Calculated properties

compound & symmetry & system & method & remark & result & expt. \\
\hline
theta-Al$_{2}$O$_{3}$(001) surface & C2/m & d$_{slab}$ = 11.0 Å & PBEsol+D3 & doubtful: it includes the strain energy of another functional's geometry & specific surface energy 2.22 J/m² & Al2O3 (phase not stated): mean surface energy 0.905 J/m² (face) \\
SnSiO4 & P21 & Cl substituting for O (site 3 of 8), 1 in 16 & mBJ & - & maximum atom-resolved spin moment 0.137 μ_B & - \\
CrPt3Se8 & P2/m & - & DFT (LDA) & - & DOS within ~0.4 eV of E$_{F}$ 0.288 states/eV per atom; electron spin polarization in an energy window around E$_{F}$ 24.27 %; maximum atom-resolved spin moment 2.556 μ_B & - \\
β-Ge$_{3}$N$_{4}$ & - & neutral N-site vacancy (V$_\text{N}$) (site 2 of 2), periodic cell with 28 atoms & HSEsol & - & calculated largest spacing between adjacent energy levels near the Fermi level 2.534 eV; calculated ε(lowest unoccupied) − ε(highest occupied) 0.000 eV & - \\
TaRhTe4 & Pmn21 & sheet, 2 layers & PBE+D3(BJ) & - & cleaving energy 0.63 J/m² & - \\
HfSiO4 & I41/amd & - & MACE-MPA-0 (machine-learned potential) & - & incompressibility 219 GPa & - \\
Al$_{6}$PAs$_{2}$Sb$_{3}$ & Pm & - & DFT (LDA) & - & conduction-band effective mass 0.27 m_e & - \\
HfZrCl8 & P1 & Te substituting for Cl (site 4 of 4), 1 in 24 & r²SCAN+rVV10 & - & cell spin magnetic moment 1 μ_B; maximum atom-resolved spin moment 0.475 μ_B & - \\
GaAlSbP & Cm & - & PET-OMAD-S (machine-learned potential) & - & volume per atom 24.2 A^3/atom & - \\
YCuAs$_{2}$ & P4/nmm & neutral Y-site vacancy (V$_\text{Y}$), periodic cell with 32 atoms & DFT (r2SCAN) & - & DOS within ~0.4 eV of E$_{F}$ 0.333 states/eV per atom & - \\
AlIn$_{5}$Se$_{6}$ & - & two-dimensional (2D) nanosheet & PBE+D3 & doubtful & valence band maximum below the vacuum level 5.86 eV & - \\
FeCoNi2 & Pmmm & (110) surface, 6.0 Å film & DFT (PBEsol) & - & average distance from each atom to its closest neighbor 2.421 Å; film thickness (nucleus to nucleus) 4.028 Å; minimum interatomic distance 2.410 Å & - \\
Co$_{4}$Pt$_{2}$TiNiAl$_{8}$ & Imm2 & - & DFT (r2SCAN) & doubtful: it includes the strain energy of another functional's geometry & formation energy per atom -0.60 eV per atom & - \\
Co3Ni3Sn4TeS3 & Cm & - & DFT (LDA) & doubtful: it includes the strain energy of another functional's geometry & formation energy per atom -0.39 eV per atom & - \\
TlInPb$_{2}$I$_{6}$ & Amm2 & - & hybrid DFT (HSE06) & - & calculated band-gap energy 2.62 eV & - \\
Sr & Im-3m & - & PW91 & - & DOS within ~0.2 eV of E$_{F}$ 1.147 states/eV per atom & - \\